DFT results

Within r²SCAN+rVV10 with HSE06 band edges, a Fm-3m CaF2(111)/P4_2/mnm TiO2(110) stack is found to have a valence band offset of CaF2 with respect to TiO2 of -2.18 eV and a conduction band offset of CaF2 with respect to TiO2 of 3.93 eV.
Within r²SCAN+rVV10 with HSE06 band edges, a F-43m BN(100)/P4mm BaTiO3(100) stack is found to have a valence band offset of BN with respect to BaTiO3 of 1.42 eV and a conduction band offset of BN with respect to BaTiO3 of 3.93 eV.
an Ama2 Sr2SnS4(010)/I-42d CuGaS2(110) stack, coincidence cell 2 was studied in r²SCAN+rVV10 with HSE06 band edges, where its valence band offset of Sr2SnS4 with respect to CuGaS2 equals -1.13 eV and its conduction band offset of Sr2SnS4 with respect to CuGaS2 equals 0.267 eV.
a Fm-3m CaS(100)/R-3m Ba3V2O8(01-12) stack was studied in r²SCAN+rVV10 with HSE06 band edges, where its valence band offset of CaS with respect to Ba3V2O8 equals 2.57 eV and its conduction band offset of CaS with respect to Ba3V2O8 equals 0.622 eV.
Within r²SCAN+rVV10 with HSE06 band edges, a F-43m InAs(110)/I-42d CuGaS2(110) stack is found to have a valence band offset of InAs with respect to CuGaS2 of 0.239 eV and a conduction band offset of InAs with respect to CuGaS2 of -1.65 eV.
a P4_2/mnm MnO2(100)/Fd-3m Si(100) stack was studied in r²SCAN+rVV10 with HSE06 band edges, where its valence band offset of MnO2 with respect to Si equals -1.41 eV and its conduction band offset of MnO2 with respect to Si equals -0.752 eV.
Within r²SCAN+rVV10 with HSE06 band edges, P63mc ZnO(10-10) on P2/c ScTaO4(010) is found to have a valence band offset of ZnO with respect to ScTaO4 of 1.15 eV and a conduction band offset of ZnO with respect to ScTaO4 of -2.12 eV.
Within r²SCAN+rVV10 with HSE06 band edges, I4/mmm Ba2PbO4(101) on R-3m BaTiF6(11-20) is found to have a valence band offset of Ba2PbO4 with respect to BaTiF6 of 4.83 eV and a conduction band offset of Ba2PbO4 with respect to BaTiF6 of 0.597 eV.